First-principles data

In2Al3AsP4 in R3m by PBEsol → harmonic mean of the directional hole effective masses 0.262 m_0
CaPdH6 in R-3m by PBEsol → compression modulus 44 GPa
CdHgS2 in P3m1, superlattice, 4/4 stacking by PET-OMAD-S+D3(BJ) (machine-learned potential) → average lattice thermal conductivity at 300 K 1.169 W/m-K, lattice thermal conductivity perpendicular to the c axis at 300 K 1.438 W/m-K, lattice contribution to the c-axis thermal conductivity at 300 K 0.631 W/m-K, lattice thermal conductivity (κ_xx + κ_yy + κ_zz)/3 at 300 K with one isotope per element 1.189 W/m-K
LuScZnIn in I4/mmm, (110) plane strained biaxially by +3% by r2SCAN → wavenumber of the lowest-lying optical phonon at the Brillouin zone centre (negative if imaginary) 60.51 cm-1
ZrGe2N4 in R3m by PBEsol (remark: doubtful: two programs disagree under PBEsol) → E_form -0.48 eV per atom
MgZnInSn in P3m1 by r2SCAN → bulk resistivity at room temperature 23.8 μΩ·cm
Cs3RbCu2P2 in Pm by HSE06 → E_form -0.33 eV per atom
Cs2KLa3Te3Se3 in P1 by r2SCAN → theoretical density 4.759 g/cm3, average nearest-neighbour interatomic distance 3.224 Å, a-axis length 7.988 Å, length of lattice vector b 7.993 Å, unit cell dimension c 8.829 Å, average distance d_avg from Te to the 3 nearest atoms 3.265 Å
ScInAl2N4 in C2/m, (001) plane strained biaxially by +2% by BLYP → calculated energy gap 1.88 eV
Ta6CN5 in P-31m by rSCAN → E_form -1.19 eV per atom
CdIn4P4Se in R3m by rMS-RPBEl (remark: doubtful: it includes the strain energy of another functional's geometry) → E_form -0.26 eV per atom
Au4ZnGe2 in P4/mmm by PET-OMat-S (machine-learned potential) → average volume per atom 18.8 Å^3/atom
V4GeTe8 in F-43m by SevenNet-l3i5 (machine-learned potential) → isotropic shear modulus μ (Hill approximation) 15.34 GPa, E_VRH 41.24 GPa, C11 60.52 GPa, C12 35.82 GPa, C44 17.74 GPa, Poisson's ratio ν_H in the Hill approximation 0.344
PtAu3 in Pmmm by PBEsol → density of states within about 0.2 eV of the Fermi energy 0.386 states/eV per atom, average band velocity magnitude at E_F 7.485 10⁵ m/s, direction-averaged Drude plasma frequency 6.554 eV, ρ × λ (directional average) 10.59 10⁻¹⁶ Ω m²
BeCd3Te4 in I-42m by r2SCAN (remark: without LO-TO splitting) → maximum zone-center phonon frequency (no LO-TO splitting) 408 cm-1
SrZn2Si2N in Fmmm by PBEsol → density of states within about 0.4 eV of the Fermi energy 0.206 states/eV per atom, ω_max(Γ) of the simulation cell 1031 cm-1
Mg2ZnS3 in P-3m1 by r2SCAN → average lattice thermal conductivity at 300 K 2.219 W/m-K, lattice thermal conductivity perpendicular to the c axis at 300 K 2.374 W/m-K, lattice contribution to the c-axis thermal conductivity at 300 K 1.909 W/m-K, lattice thermal conductivity (κ_xx + κ_yy + κ_zz)/3 at 300 K with one isotope per element 2.233 W/m-K
KTiO3 in C2/m by PBEsol (remark: doubtful) → harmonic mean of the directional hole effective masses 3.092 m_0
AlAsSiS in P3m1 by rVV10 → average volume per atom 23.1 Å^3/atom
RbCdClBr2 in P21/m, (001) plane strained biaxially by +1.5% by LDA → average volume per atom 30.1 Å^3/atom
Zr4TiNb3Ge4 in I-42m by MACE-MPA-0 (machine-learned potential) → E_form -0.73 eV per atom
Zr2FeZn3 in R-3m by MACE-MPA-0 (machine-learned potential) → average volume per atom 16.1 Å^3/atom
Zr2SiAsTe2 in P-4m2, (001) plane strained biaxially by +2.25% by rVV10 (remark: without LO-TO splitting) → maximum zone-center phonon frequency (no LO-TO splitting) 314 cm-1
InGa3As4 in Pmm2, (010) plane strained biaxially by -0.5% by GFN1-xTB (tight binding) → average volume per atom 24.2 Å^3/atom